Computed values

monoclinic zirconium tetrabromide (space group No. 13) by r²SCAN+rVV10 shifted to the HSE06 gap → index of refraction at 35° to the a-axis for a wavelength of 589 nm 2.11, refractive index for 589 nm light polarised parallel to the b-axis 2.14, refractive index n for 589 nm light polarised at 54° to the c axis 2.23
SrCuSb (space group P63/mmc) by r²SCAN+rVV10 shifted to the HSE06 gap → ordinary-ray index of refraction at a wavelength of 589 nm 5.98, RI at 589 nm (along c) 5.34
USn2Se4 (space group Pbam) by r²SCAN+rVV10 shifted to the HSE06 gap → refractive index at 589 nm for light polarized along a 3.31, refractive index for 589 nm light polarised parallel to the b-axis 3.01, RI at 589 nm (along c) 3.42
monoclinic C13H10FNO (space group No. 4) by r²SCAN+rVV10 shifted to the HSE06 gap → refractive index n for 589 nm light polarised at 39° to the c axis 1.72, index of refraction at 31° to the a-axis for a wavelength of 589 nm 1.98, refractive index for 589 nm light polarised parallel to the b-axis 1.99
monoclinic Ca6Bi2AsP (space group No. 14) by r²SCAN+rVV10 shifted to the HSE06 gap → 589 nm index of refraction with vibration direction nearly normal to (001) 4.01, index of refraction at 7° to the a-axis for a wavelength of 589 nm 4.09, refractive index for 589 nm light polarised parallel to the b-axis 4.22
monoclinic Na2Sr2US6 (space group No. 12) by r²SCAN+rVV10 shifted to the HSE06 gap → refractive index n for 589 nm light polarised at 6° to the c axis 2.34, RI at 589 nm (almost normal to the bc plane) 2.42, refractive index for 589 nm light polarised parallel to the b-axis 2.48
monoclinic KLiBaCl4 (space group No. 11) by r²SCAN+rVV10 shifted to the HSE06 gap → refractive index for 589 nm light polarised parallel to the b-axis 1.69, RI at 589 nm (almost normal to the bc plane) 1.69, refractive index n for 589 nm light polarised at 4° to the c axis 1.71
monoclinic NaBiSn2Br8 (space group No. 10) by r²SCAN+rVV10 shifted to the HSE06 gap → refractive index for 589 nm light polarised parallel to the b-axis 2.40, index of refraction at 30° to the a-axis for a wavelength of 589 nm 2.49, refractive index n for 589 nm light polarised at 31° to the c axis 2.54
orthorhombic CaZnNp2O8 (space group No. 65) by r²SCAN shifted to the HSE06 gap → refractive index at 589 nm for light polarized along a 2.27, refractive index for 589 nm light polarised parallel to the b-axis 1.98, RI at 589 nm (along c) 2.35
trigonal CsLu(SeO4)2 (space group No. 147) by r²SCAN shifted to the HSE06 gap → ordinary-ray index of refraction at a wavelength of 589 nm 1.64, RI at 589 nm (along c) 1.65
triclinic InPSe3S (space group No. 1) by r²SCAN+rVV10 shifted to the HSE06 gap → refractive index n for 589 nm light polarised at 31° to the c axis 2.68, index of refraction at 47° to the a-axis for a wavelength of 589 nm 2.78, index of refraction at 43° to the a-axis for a wavelength of 589 nm 2.79
monoclinic Rb2K2RhO4 (space group No. 12) by r²SCAN shifted to the HSE06 gap → index of refraction at 27° to the a-axis for a wavelength of 589 nm 1.69, refractive index at 589 nm in a direction 3° from the b axis 2.20, refractive index n for 589 nm light polarised at 40° to the c axis 2.23